| Compound | Space group | Case | Method | Remark | Surface energy [J/m²] |
|---|---|---|---|---|---|
| HfZr2TiN2 | Amm2, #38 | (010) surface, film thickness 7.6 Å | DFT-PBEsol | - | 2.44 |
| AgSbS2 | Pnma, #62 | (100) surface, film thickness 15.4 Å | DFT-HSE06 | - | 0.33 |
| BaMnAs2O8 | C2/m, #12 | (110) surface, film thickness 8.9 Å | DFT-HSE06 | not the ground state | 0.87 |
| ordered Mg0.5Zn0.5O | Pna21, #33 | (100) surface, film thickness 14.1 Å | DFT-PBEsol | - | 1.21 |
| Fe2Pd6Au | Fmmm, #69 | (010) surface, film thickness 11.4 Å | DFT-PBEsol | - | 1.76 |
| InGa3N2Sb2 | Cm | (010) surface, 3.8 Å film | DFT-HSE06 | doubtful: it includes the strain energy of another functional's geometry | 0.14 |
| LaZnAl | Pnma, #62 | (100) surface, film thickness 11.5 Å | DFT-PBEsol | - | 1.33 |
| NaZnAsO4 | I-4, #82 | (100) surface, film thickness 7.7 Å | SevenNet-l3i5 (machine-learned potential) | - | 0.59 |
| Pd3Ag4 | Immm, #71 | (100) surface, film thickness 5.6 Å | DFT-PBEsol | - | 1.54 |
| VCr5 | Cmmm, #65 | (010) surface, film thickness 6.0 Å | DFT-HSE06 | doubtful: it includes the strain energy of another functional's geometry | 3.91 |
| Ti5Rh4Pt | P4/mmm, #123 | (110) surface, film thickness 4.1 Å | DFT (LDA) | doubtful: it includes the strain energy of another functional's geometry | 2.43 |
| Mg3BN3 | P63/m, #176 | (0001) surface, film thickness 8.9 Å | r2SCAN+D4 | - | 0.91 |
| MnAu8Cu2 | C2/m, #12 | (001) surface, film thickness 12.1 Å | DFT-PBEsol | - | 1.30 |
| Y4Ru2Ag | R-3m, #166 | (0001) surface, film thickness 7.7 Å | DFT-PBEsol | - | 1.05 |
| Y2PdGa | P4/mmm, #123 | (110) surface, film thickness 9.9 Å | WC | doubtful: it includes the strain energy of another functional's geometry | 1.18 |
| Y2PdGe | Amm2, #38 | (010) surface, film thickness 7.7 Å | WC | doubtful: it includes the strain energy of another functional's geometry | 1.56 |
| CsCu5Se3 | Pmma | (100) surface, 5.0 Å film | DFT-PBEsol | - | 0.48 |
| Pt2Au | P-3m1, #164 | (0001) surface, film thickness 7.0 Å | DFT-PBEsol | - | 1.72 |
| Sr6GeN2 | C2/m, #12 | (010) surface, film thickness 7.9 Å | DFT-r2SCAN | - | 0.46 |
| Cr3NAs | I4/mcm, #140 | (100) surface, film thickness 5.3 Å | SevenNet-0 (machine-learned potential) | - | 1.39 |
| Ta2NbMo5 | I4/mmm, #139 | (100) surface, film thickness 4.5 Å | DFT-r2SCAN | - | 2.92 |
| SrLaAuSTe2 | Cmcm, #63 | (010) surface, film thickness 7.2 Å | TM | doubtful: it includes the strain energy of another functional's geometry | 0.62 |
| BaGeAs | P-6m2, #187 | (11-20) surface, film thickness 13.7 Å | r2SCAN+SOC | doubtful: it includes the strain energy of another functional's geometry | 0.16 |
| CsK2Cl3 | Immm, #71 | (010) surface, film thickness 9.8 Å | HSE12 | doubtful: it includes the strain energy of another functional's geometry | 0.09 |